DFT results

## CSi (#186), He_i at the 30° C-core Shockley partial in the basal plane, 4H polytype, Burgers vector 1/3⟨1-100⟩, line along ⟨11-20⟩, glide plane (0001), core structure: glide set, with its core atoms paired along the line, one defect per 12.3 Å of line
HSE06 on r2SCAN geometries results
remark: not checked against measurements
most stable charge state (at the core, Fermi level at mid-gap): 0.00 e
most stable charge state (in the bulk, Fermi level at mid-gap): 0.00 e

## excess Pt atom in non-crystalline HfO₂, EF at midgap
DFT (r2SCAN) results
remark: not checked against measurements; a learned potential made the glass
most stable charge state: 0.00 e

## an extra Be atom in fluorosilicate glass (SiOF) with 7% F, Fermi level at mid-gap
PBEsol on r2SCAN geometries results
remark: not checked against measurements; the glass is a bond-switching model; no lower charge was tried
most stable charge state: 0.00 e

## single Co impurity atom in low-density glassy SiO₂, EF at midgap
DFT (r2SCAN) results
remark: not checked against measurements; the glass is a bond-switching model; a higher charge may be more stable
most stable charge state: 1 e

## excess Ir atom in non-crystalline MgAl₂O₄, EF at midgap
PBEsol on r2SCAN geometries results
remark: not checked against measurements; a learned potential made the glass
most stable charge state: 1 e

## AsGa (#216), O interstitial at the As core of the vacancy-type Frank partial, b = 1/3⟨111⟩, line direction ⟨110⟩, stacking fault on (111), lowest-energy core structure found, one defect per 16.0 Å of dislocation line
HSE06 on r2SCAN geometries results
remark: not checked against measurements
most stable charge state (at the core, Fermi level at mid-gap): 0.00 e
most stable charge state (in the bulk, Fermi level at mid-gap): 0.00 e
transition level above the bulk valence band (+2/0, at the core): 0.44 eV
transition level above the bulk valence band (0/-2, at the core): 1.13 eV
transition level above the bulk valence band (0/-2, in the bulk): 1.26 eV

## interstitial Ca atom in amorphous hydrogenated silicon carbonitride, a-SiCN:H, containing 21 at.% H, EF at midgap
r2SCAN+rVV10 on r2SCAN geometries results
remark: not checked against measurements; the glass is a bond-switching model; no lower charge was tried; the guest binds to a flaw of the glass in some cells
most stable charge state: 0.00 e

## GaSb (#216), Fe_Ga at the Sb core of the 30° Shockley partial dislocation, Burgers vector 1/6⟨112⟩, line along ⟨110⟩, glide plane (111), core structure: glide set, with its core atoms paired along the line, one defect per 17.3 Å of line
DFT (r2SCAN) results
remark: not checked against measurements
most stable charge state (at the core, Fermi level at mid-gap): -1 e
most stable charge state (in the bulk, Fermi level at mid-gap): -1 e
transition level above the bulk valence band (0/-1, in the bulk): 0.12 eV

## excess Ir atom in non-crystalline GeSe₂, EF at midgap
PBEsol on r2SCAN geometries results
remark: not checked against measurements; a learned potential made the glass; the guest binds to a flaw of the glass in some cells
most stable charge state: 1 e

## extra yttrium atom in organosilicate glass (SiCOH) with one methyl group per three Si, EF at midgap
r2SCAN+rVV10 on r2SCAN geometries results
remark: not checked against measurements; the glass is a bond-switching model; a higher charge may be more stable
most stable charge state: 1 e

## interstitial Mg atom in amorphous hydrogenated silicon carbonitride, a-SiCN:H, containing 21 at.% H, EF at midgap
HSE06 on r2SCAN geometries results
remark: not checked against measurements; the glass is a bond-switching model; no lower charge was tried; the guest binds to a flaw of the glass in some cells
most stable charge state: 0.00 e

## Sn_i in Si-rich a-SiN:H with 13 at.% H, EF at midgap
HSE06 on r2SCAN geometries results
remark: not checked against measurements; the glass is a bond-switching model; no lower charge was tried
most stable charge state: 0.00 e

## AlSb (#216), Mg_Al at the Sb core of the 30° Shockley partial dislocation, Burgers vector 1/6⟨112⟩, line along ⟨110⟩, glide plane (111), core structure: glide set, with its core atoms paired along the line, one defect per 17.5 Å of line
HSE06 on r2SCAN geometries results
remark: not checked against measurements
most stable charge state (at the core, Fermi level at mid-gap): -1 e
most stable charge state (in the bulk, Fermi level at mid-gap): -1 e

## interstitial Fe in organosilicate glass (SiCOH) with a CH3/Si ratio of 2/3, EF at midgap
r2SCAN+rVV10 on r2SCAN geometries results
remark: not checked against measurements; the glass is a bond-switching model; a higher charge may be more stable
most stable charge state: 1 e

## an extra Ag atom in amorphous TiO2, Fermi level at mid-gap
r2SCAN+rVV10 on r2SCAN geometries results
remark: not checked against measurements; a learned potential made the glass
most stable charge state: 1 e

## excess Sb atom in non-crystalline La₂O₃, EF at midgap
DFT (r2SCAN) results
remark: not checked against measurements; a learned potential made the glass
most stable charge state: 3 e